Simulation summary

Compound	Symmetry	Case	Functional	Remark	Work function φ [eV]
V4Rh5	-	(100) surface slab, approximately 8 Å thick, {110} in cubic notation	r2SCAN meta-GGA	-	4.27
SrPdSb	P63/mmc	(11-20) facet, 9.0 Å slab	r2SCAN meta-GGA	-	4.02
Np	P4/nmm	(100) facet, 4.6 Å slab	HSE06 hybrid DFT	-	3.54
LaVOSe2	C2/m	(010) facet, 7.8 Å slab	DFT (PBEsol)	-	3.84
Ti4RhCo	P4/mmm	(101) facet, 11.4 Å slab	DFT-LDA	-	2.90
SrMgZn	P4/nmm	(100) facet, 9.0 Å slab	HSE06 hybrid DFT	-	2.84
CrFeCo2	I-4m2	(100) facet, 3.5 Å slab	DFT-LDA	-	4.10
MnB	Cmcm	(100) facet, 5.8 Å slab	SOGGA	-	4.26
Hf2GaN	R3m	(11-20) surface, 6.3 Å film	r2SCAN meta-GGA	-	3.37
Mg3Ir2PdIn3	P-62m	(10-10) facet, 6.6 Å slab	r2SCAN+SOC	-	4.17
Cu2AlTeSe2	Cmc21	(110) facet, 11.9 Å slab	WC	-	5.29
PtGe2	-	(110) surface slab, slab thickness of about 11 Å	HSE06 hybrid DFT	-	4.78
VFePtPd	I-4m2	(100) facet, 7.5 Å slab	DFT (PBEsol)	doubtful	4.63
Zr3RuRh2	P-3m1	(10-10) surface, 8.0 Å film	r2SCAN meta-GGA	-	3.63
Fe4Co3Pd	I4/mmm	(100) surface, 5.8 Å film	HSE06 hybrid DFT	-	4.62
EuIn4	C2/m	(100) facet, 11.1 Å slab	DFT (PBEsol)	-	4.02
Zr3PtCu2Al3	P-62m	(10-10) facet, 11.4 Å slab	r2SCAN+SOC	-	3.28
ordered Ta0.8Nb0.2Mo	P4/mmm	(110) facet, 9.0 Å slab	HSE06 hybrid DFT	-	4.69
LaRu2Sb2	-	(101) film, about 8 Å thick (on the ordered crystal's own axes), with As for the outermost Sb	MS0	doubtful	4.51
ScInTe2	-	(10-10) surface slab, ~11 Å thick, indexed on the ordered crystal's axes, outermost In replaced by Ag	DFT (PBEsol)	-	3.94
Ti2PtNi2	-	(100) film, about 10 Å thick (on the ordered crystal's own axes), with Co for the outermost Ni	HSE06 hybrid DFT	-	3.97
VMn2Ga	Fm-3m	(110) surface, 8.1 Å film	r2SCAN meta-GGA	doubtful	4.45
NiBi2	Pa-3	(001) surface, 9.7 Å film	DFT (PBEsol)	-	3.95
CaRu2C2	I4/mmm	(100) surface, 7.5 Å film	HISS+SOC	-	4.50
MoRh3Al2	P4/mmm	(110) facet, 4.0 Å slab	r2SCAN meta-GGA	-	4.71
HfPtNiIn	F-43m	(110) facet, 9.0 Å slab	DFT (PBEsol)	-	4.26
SrZnGa2	Cmcm	(001) facet, 10.1 Å slab	r2SCAN meta-GGA	-	4.03
MgTaRh2	P4/mmm	(110) facet, 6.4 Å slab	rev-vdW-DF2	-	4.68
Pt7Pd2	P-31m	(0001) facet, 6.8 Å slab	r2SCAN+rVV10	-	5.92
AuAg4In	C2/m	(100) facet, 13.0 Å slab	r2SCAN meta-GGA	-	4.16
HfPdAgAl	F-43m	(110) facet, 13.6 Å slab	optB86b-vdW	-	4.42
V2CS2	P-3m1	two-dimensional (2D) nanosheet, number of layers: 3	r2SCAN+D3(BJ)	-	5.63